Computed values

clean ruthenium (0001) surface, reaction SiMe2(tBu)(NMe2) → C8H20NSi* + H* (by C-H scission; SiMe2(tBu)(NMe2) = (tert-butyl)(dimethylamino)dimethylsilane), 1.01 nm² supercell by RPBE//r2SCAN+rVV10 (remark: r2SCAN+rVV10 missed its lab check on barriers) -> surface reaction barrier starting from the adsorbed state 0.63 eV, TS energy relative to separated reactants 1.58 eV
diamond cubic Si, C_Si-Co_i associate, defect charge 0, point group C2v by PBEsol at r2SCAN's lattice (remark: further local modes may be missing) -> ⟨d(C–Si)⟩ (defect C, 4 neighbors, 64-site cell, 1 k-point) 1.985 angstrom
OH on MnP-type RhSi(011), Si-terminated, in the b < a < c axis setting by RPBE//rev-vdW-DF2 (remark: the same calculation in rev-vdW-DF2 missed its lab check) -> energy of formation from H2O(g) and H2(g) -0.95 eV
the aqueous half-reaction [Sn(OH)2(H2O)4]²⁺ + 2 e⁻ ⇌ [Sn(OH)2(H2O)] + 3 H2O by r2SCAN-D4/SMD//B3LYP-D4 with 12 explicit outer waters (remark: the method's mean absolute error on like measurements is 0.30 V) -> standard electrode potential relative to the standard hydrogen electrode (SHE) -0.06 V
Cl⁻ formation from gaseous PCl3 by electron-induced ion-pair dissociation, leaving PCl2⁺ by CCSD(T)//ωB97X-D3(BJ) (remark: not checked against measurements) -> thermochemical threshold Eth(0 K) 8.29 eV
reorganized amorphous InGaZnO4 surface with OH termination after HF adsorption to a coverage of 0.9 nm⁻², 1.16 nm² surface cell by r2SCAN+rVV10 (remark: one patch of a glass that a learned potential made) -> mean Bader charge of added F bonded to 1 Ga -0.79 e, r(F-Ga), average bond length for added F atoms bonded to 1 Ga 1.836 angstrom
adsorbate-free W(110), surface W atom (bonded to 10 W, and to N and Ta of the adsorbate; 0.1 Å above the adsorbate-free surface's top heavy atom) beside reacted Ta(NMe2)5 (split into C8H24N4Ta (on W) and C2H6N (on W)), surface coverage 0.88 nm⁻² by RPBE ΔSCF on r2SCAN+rVV10 geometries (remark: its lab check passed, but had no case like this; other products may be lower) -> W 4f7/2 core-level binding energy relative to EF (calibrated against one experimental peak) 31.17 eV, W 4f7/2 binding energy shift relative to the substrate peak -0.22 eV
clean silicon-terminated germanium (001) surface, 2×1, reaction SiHCl3(g) → SiHCl2* + Cl* (dissociative adsorption; the two halves go to facing atoms of two dimer rows) at whichever two nearby dimer atoms give the lowest path (bare Si and bare Si), 2.56 nm² surface cell by HSE06-D3(BJ)//r2SCAN+rVV10 (remark: not checked against measurements) -> adsorption energy of the reactant before it reacts (negative values mean binding) -0.71 eV, ΔE_rxn from the separated reactants to the product -1.95 eV, E(product, best site found) − E(separated reactants) -2.63 eV
clean copper (111) surface, inhibitor layer of octylphosphonic acid (bound by OctPO3H2 → PC8H18O3* + ½ H2), 1.48 nm² supercell by RPBE//r2SCAN+rVV10 (remark: r2SCAN+rVV10 missed its lab check on layers' densities and losses) -> reaction energy per additional molecule on increasing the coverage from 0 to 0.7 nm⁻² 0.80 eV, reaction energy per additional molecule on increasing the coverage from 0.7 to 1.3 nm⁻² 0.66 eV, reaction energy per additional molecule on increasing the coverage from 1.3 to 2 nm⁻² 0.93 eV, reaction energy per additional molecule on increasing the coverage from 2 to 2.7 nm⁻² -0.08 eV, reaction energy per additional molecule on increasing the coverage from 2.7 to 3.4 nm⁻² 0.53 eV, reaction energy per additional molecule on increasing the coverage from 3.4 to 4 nm⁻² 1.24 eV
AlEt3 adsorbed on bare Ge(100), with buckled dimers (p(2×2)), coverage 0.78 per nm², reacted: split into AlC4H10 (on Ge) and C2H5 (on Ge), 1 Al-C bond opened by HSE06-D3//r2SCAN+rVV10 (remark: the same calculation in r2SCAN+rVV10 missed its lab check; counts from the monomer, though the vapour can be largely dimers; other products may be lower) -> adsorption energy of the reacted state relative to the gas-phase molecule (negative if exothermic) -2.49 eV
CCHCHCHCCHO/Mo(111) adsorption system by rev-vdW-DF2 (remark: this method missed its lab check) -> ΔE_form with CH4, H2O and H2 gases as the energy reference 4.56 eV
antipolar orthorhombic (Pbca) ZrO2 with Al on 6.25% of the cation sites and compensating vacancies on 1.56% of the O sites, clamped to the polar phase's (001) plane at +1% biaxial strain, in its own lowest orientation, one quasi-random Zr30Al2O63 cell by PBEsol (remark: not checked against measurements) -> energy relative to the polar orthorhombic Pca2_1 film 6.7 meV per formula unit
elementary step Ti(CH3)Cl* + * → Ti(CH3)* + Cl* on Al3Ti(110) with Al termination by optB88-vdW//rev-vdW-DF2 (remark: the same calculation in rev-vdW-DF2 missed its lab check; the program warned about an electronic state) -> activation barrier relative to the adsorbed reactant 1.12 eV
cementite-type Pd3P, relaxed using the r2SCAN functional, c the shortest axis and b the longest by r2SCAN + Boltzmann transport with a constant mean free path (remark: not checked against measurements) -> [ρ(B) − ρ(0)]/ρ(0) (orbital, B ⊥ J, mean of three axes, Bλ = 100 T nm) 2.1 %, [ρ(B) − ρ(0)]/ρ(0) (orbital, B ⊥ J, mean of three axes, Bλ = 1000 T nm) 47 %, longitudinal orbital magnetoresistance Δρ/ρ at Bℓ = 100 T nm, averaged over three axes 1.1 %, longitudinal orbital magnetoresistance Δρ/ρ at Bℓ = 1000 T nm, averaged over three axes 20 %
α-cristobalite SiO2(101) surface with a single-silanol density of 4.9 nm⁻², reaction O-H* + SiMe3(NMe2) → O-SiMe3* + HNMe2 (SiMe3(NMe2) = (dimethylamino)trimethylsilane), supercell area 1.63 nm², p_gas = 10 Pa by transition-state theory on optB88-vdW//r2SCAN+rVV10 (remark: r2SCAN+rVV10 missed its lab check on sticking probabilities) -> log10(r_net / s⁻¹) per site at 150 °C, competing reactions neglected 2.5, log10(r_net / s⁻¹) per site at 250 °C, competing reactions neglected 1.6, log10(r_net / s⁻¹) per site at 350 °C, competing reactions neglected 1.0, log10(r_net / s⁻¹) per site at 450 °C, competing reactions neglected 0.5
wurtzite-type Zn0.67Mg0.33O containing Ge at 2.08% of cation sites and charge-balancing cation vacancies at 2.08% of cation sites, 0 GPa, Zn30Mg16GeO48 quasirandom supercell, single configuration, one polar domain by LDA (remark: not checked against measurements) -> e33 piezoelectric coefficient 1.42 C/m2, e31 piezoelectric coefficient -0.61 C/m2, e15 piezoelectric coefficient -0.47 C/m2, thin-film piezoelectric stress constant e31,f (clamped) -1.43 C/m2
gas-phase reaction IrHF2 → IrF + HF by r2SCAN-D4//PBE0-D3(BJ) (remark: not checked against measurements; spin-orbit coupling is treated only roughly) -> 298 K reaction enthalpy 238.4 kJ mol⁻¹
amorphous In-Ga-Zn oxide (In:Ga:Zn = 2:1:3), Zn atom (bonded to 4 O at 1.92 to 2.03 Å), defect-free, quenched sample 2 by r2SCAN with semicore states (remark: such values missed their lab check; a learned potential made the glass) -> ⁶⁷Zn quadrupolar coupling constant C_Q 14.8 MHz
amorphous multicomponent oxide with In, Ga and Zn cations in a mole ratio of 1:4:1, O atom (neighbours Ga at 1.86 Å (which has 3 O), Ga at 1.87 Å (4 O), In at 2.33 Å (5 O), In at 2.47 Å (6 O); 2.11 Å from the defect) at an O vacancy holding one H (charge +1; as H on metal; the missing O was bonded to 1 In and 2 Ga; nearest metals Ga at 1.7 Å, Ga at 1.9 Å, In at 2.2 Å, Ga at 3.4 Å and In at 3.4 Å) by r²SCAN (remark: such values missed their lab check; a learned potential made the glass) -> electric quadrupole coupling constant C_Q of the O-17 nucleus -3.81 MHz, quadrupolar asymmetry parameter ηQ 0.35
homoepitaxial Al adatom on fcc Al(311), larger 132-site slab cell, bulk-terminated surface by RPBE (remark: not checked against measurements) -> E_f (relative to bulk) 0.24 eV
reaction star-C4* → CCC* + C* on Si-terminated PtSi(011) (axes b < a < c), star-C4: three bare carbon atoms around a fourth by harmonic transition-state theory on RPBE//rev-vdW-DF2 (remark: the surface itself rearranges) -> log10 of the rate constant of the forward reaction in s⁻¹ at 200 °C 6.5, log10 of the rate constant of the forward reaction in s⁻¹ at 300 °C 7.7, log10 of the rate constant of the forward reaction in s⁻¹ at 400 °C 8.6, log₁₀(k_−1/s⁻¹), reverse step, per site with θ = 1 for each reacting adsorbate, T = 300 °C -0.2
free pair of neutral argon and technetium atoms, most stable electronic state found, E = 0 for the dissociated atoms by scalar-relativistic Hartree-Fock (remark: not checked against measurements) -> E_int at R = 0.6 Å 816.6 eV, E_int at R = 0.7 Å 501.0 eV, E_int at R = 0.8 Å 312.9 eV, E_int at R = 0.9 Å 194.4 eV, E_int at R = 1 Å 124.7 eV, E_int at R = 1.1 Å 82.80 eV
PH3 on hydroxylated monoclinic HfO2(001) with 7.6 bridging OH per nm², undissociated, 0.95 molecules/nm² by ωB97M-V//r2SCAN+rVV10 (remark: not checked against measurements) -> E_ads (negative for stable adsorption) -0.55 eV
wurtzite AlN with 8.33% Ca and 8.33% Hf on the cation sublattice, (0001) film, in-plane biaxial strain +2%, a single quasi-random Al40Ca4Hf4N48 configuration by r2SCAN+rVV10 (remark: not checked against measurements) -> a-axis length 3.267 angstrom, lattice constant c 4.958 angstrom